Simulation summary

DFT-PBEsol gives CdPt3O4 (Pm-3n, No. 223) a bulk elastic modulus of 218 GPa.

r2SCAN+U+rVV10 gives V2O4F (C2/m, No. 12) a calculated E_gap of 1.55 eV.

DFT (r2SCAN) gives LaAg4Cd7 (I-4) a density ρ of 8.83 g/cm^3, a ΔE vs. competing phases of 13 meV per atom, an atomisation energy per atom of 2.09 eV per atom and a Fermi-level density of states of 0.48 per eV per atom.

DFT (r2SCAN) gives CsAu3In4 (P4/mmm) a bulk elastic modulus of 38 GPa.

DFT (r2SCAN) predicts that HfCr6Ge5As (Pm, No. 6) has an E_form of -0.12 eV per atom.

r2SCANh gives Cd8ZrTi7O24 (R3, No. 146) a calculated electronic band gap Eg with SOC included of 3.98 eV, a density ρ of 6.20 g/cm^3 and a ΔE vs. competing phases of 36 meV per atom.

DFT (r2SCAN) gives the (1 0 1) surface of Rb3ReO5 (P-42_1m, No. 113) (remark: perhaps lowered by a distortion) a γ_surf of 0.30 J/m2.

r2SCAN+rVV10 gives ScGeTe (P4/nmm, No. 129) a G of 45 GPa and a Young's modulus E of 111 GPa.